According to a photovoltaic cell's simulation (drift-diffusion from r2SCAN+rVV10 and HSE06, with an input set by hand), Sb2 Sr4 Te1 [I-42d] (light: 638, lifetime: 1, gap: HSE06, bands: semilocal, shift: -0.15) (remark: with an input set by hand) has a PCE under a 638 nm laser of 45.7 %, a Voc (638 nm laser) of 1.14 V, an I_sc per watt of incident laser power at 638 nm of 502 mA/W and a fill factor (FF) under a 638 nm laser of 80 %.